DFT results

| compound | space group | case | method | atomic volume [Å³ per atom] |
|---|---|---|---|---|
| K2HF | P4/mmm | +3% biaxial strain in the (110) plane | PET-MAD-S 1.6 (machine-learned potential) | 21.1 |
| Zn2Ga2C3 | No. 160 | - | GGA-PBEsol | 12.2 |
| Co3NiSi8 | C2/m | +0.5% biaxial strain in the (001) plane | SevenNet-0 (machine-learned potential) | 13.0 |
| Zr2CN | No. 123 | +3% uniaxial deformation along [001] | GGA-PBEsol | 12.5 |